DFT results

sapphire (Al2O3), Zn–Mg defect pair (ZnAl–MgAl), charge 0, spin 1, about C1 symmetry, nucleus: Al with 6 O at 1.83 to 2.01 Å, 1.84 Å from the atom with the most spin by r²SCAN on HSE06 geometries (remark: the isotropic part lacks core polarization) -> isotropic component of the aluminum-27 hyperfine interaction -10.8 MHz, ²⁷Al dipolar hyperfine coupling b (A∥ = a_iso + 2b) 0.54 MHz
wurtzite AlN, N–Y defect pair (N_i–Y_Al), charge 0, spin 1/2, about Cs symmetry, nucleus: Al with 4 N at 1.85 to 1.90 Å, 4.41 Å from the atom with the most spin, mean of 2 alike by HSE06 hybrid DFT (remark: the isotropic part lacks core polarization) -> isotropic component of the aluminum-27 hyperfine interaction 2.52 MHz, ²⁷Al dipolar hyperfine coupling b (A∥ = a_iso + 2b) 0.49 MHz